Simulation summary

DFT-r2SCAN predicts that Co2Si3 [P-3m1, #164] has a cell volume per atom of 11.6 A^3/atom.
PBEsol+DMFT predicts that Ta2TiWC2 [P3m1, #156] has a largest local d moment surviving at long times in the paramagnet of 0.000 μB, a maximum equal-time d-shell moment of 1.524 μB and a quasiparticle mass renormalization of 1.032.